Simulation summary

crystal	space group	system	theory	remark	result
the gas-phase abstraction WF5 + H → WF4 + HF	-	-	transition-state theory with Eckart tunneling on ωB97M-V//ωB97X-D3(BJ)	not checked against measurements; spin-contaminated; strong spin-orbit coupling is left out	log10 of the reaction efficiency k/k_coll at 100 °C in the high-pressure limit -11.3; log10 of the reaction efficiency k/k_coll at 200 °C in the high-pressure limit -9.9; log10 of the reaction efficiency k/k_coll at 300 °C in the high-pressure limit -8.8; log10 of the reaction efficiency k/k_coll at 400 °C in the high-pressure limit -8.0
an isolated pair of neutral Sc and Tl atoms	-	lowest electronic state found, relative to the separate atoms	scalar-relativistic PBE0	not checked against measurements; lacks spin-orbit coupling, which matters here	V(r = 1.6 Å) 18.18 eV; V(r = 1.8 Å) 8.435 eV; V(r = 2 Å) 3.631 eV; V(r = 2.2 Å) 1.087 eV; V(r = 2.4 Å) -0.234 eV; V(r = 2.6 Å) -0.827 eV
reaction H2* + F* → HF* + H* on Si-terminated C54-TiSi2(111)	-	-	RPBE//rev-vdW-DF2	not checked against measurements	ΔE_rxn (species adsorbed separately) 0.81 eV
4H-SiC	-	sodium on the silicon site, on the 2a site with 4 C neighbours at a mean 1.88 Å	HSE06	-	zero-phonon transition energy for electron capture by the q = 0 defect 1.69 eV; relaxation energy for electron capture in charge state 0 0.35 eV; ⟨ħω⟩ (e⁻ capture, initial q = 0) 77 meV; lower limit of the Huang-Rhys parameter for electron capture at q = 0 4.5; classical nonradiative multiphonon (NMP) barrier for electron capture in charge state 0 1.31 eV; emission peak energy for radiative electron capture in charge state 0 1.35 eV
amorphous multicomponent oxide with In, Ga and Zn cations in a mole ratio of 4:2:3	-	Ga atom (bonded to 4 O; 3.61 Å from the defect) at an O vacancy holding two H (charge 0; as two H on metals; the missing O was bonded to 4 In; nearest metals In at 2.1 Å, In at 2.2 Å, In at 2.6 Å, In at 2.6 Å and In at 3.3 Å)	LAK on r2SCAN geometries	such values missed their lab check; a learned potential made the glass	⁷¹Ga C_Q -21.7 MHz
BHOCH(CH2N(CH3)2)(CH3)* → dmap* + BH* on Ni(111)	-	dmap: 1-dimethylamino-2-propoxide	harmonic transition-state theory on optB88-vdW//rev-vdW-DF2	the same calculation in rev-vdW-DF2 missed its lab check on barriers	log10 kf(200 °C) in s⁻¹ -1.1; log10 kf(300 °C) in s⁻¹ 1.4; log10 kf(400 °C) in s⁻¹ 3.1; log10(k_rev/s⁻¹) at 300 °C, per site at unit coverages 6.2
phosphosilicate glass (PSG) with P:Si = 1:8 (Si32P4O74 model)	-	one CO molecule, at one cell's lowest site, centred 3.05 Å from the nearest atom of the undisturbed glass, closest contact O to O 3.08 Å	r2SCAN on r2SCAN+rVV10 geometries	not checked against measurements; the glass is a bond-switching model	dissolution energy (referenced to the free gas, negative if favorable) -0.06 eV
gaseous CrOBr2	-	name: dibromooxochromium	binary-encounter-Bethe (BEB) theory on Hartree-Fock orbitals with an ωB97M-V threshold	not checked against measurements; its ionization threshold is unsure; Hartree-Fock's electronic state may differ from DFT's	total electron-impact ionization cross section Q_ion(100 eV) 11.2 Å²; total electron-impact ionization cross section Q_ion(200 eV) 8.84 Å²; total electron-impact ionization cross section Q_ion(500 eV) 5.24 Å²; total electron-impact ionization cross section Q_ion(1000 eV) 3.20 Å²
amorphous In-Ga-Zn oxide (In:Ga:Zn = 1:3:2)	-	O atom (bonded to 1 Ga and 2 Zn at 1.85 to 1.95 Å), defect-free, quenched sample 1	r2SCAN with semicore states	such values missed their lab check; a learned potential made the glass	oxygen-17 quadrupolar coupling C_Q 4.37 MHz
quartz (SiO2)	P3_221	magnesium on the silicon site, net spin 1 μB at charge -1 and 0 μB at charge -2	HSE06	such energies were too low in their lab check	Eem^vert (e⁻ capture, initial q = -1) 3.45 eV; vertical optical transition energy for electron ionization at q = -2 5.63 eV; classical (Franck-Condon) emission energy for radiative hole capture at charge -2 2.19 eV; vertical photoionization energy for hole emission from charge state -1 4.38 eV
an isolated pair of neutral Be and Pb atoms	-	lowest electronic state found, relative to the separate atoms	scalar-relativistic LDA	not checked against measurements; lacks spin-orbit coupling, which matters here	V(r = 1.4 Å) 9.726 eV; V(r = 1.5 Å) 6.030 eV; V(r = 1.6 Å) 3.417 eV; V(r = 1.8 Å) 0.302 eV; V(r = 2 Å) -1.126 eV; V(r = 2.2 Å) -1.659 eV
W(110) (clean surface)	-	reaction [CH3S]* + MoCl5 → Cl* + [CH3S]MoCl4* at a full inhibitor layer of methanethiol (bound by MeSH → CH3S* + ½ H2; 8.1 per nm²), 1.48 nm² cell, gas at 10 Pa	transition-state theory on r2SCAN+rVV10	not checked against measurements; a lower path may exist; a product has no bond to the surface, and might desorb; each molecule is taken to wait as the bound ion; from a constrained structure, not a true saddle; with estimated vibrations	log10 of the backward rate constant (s⁻¹) at 400 °C -3.3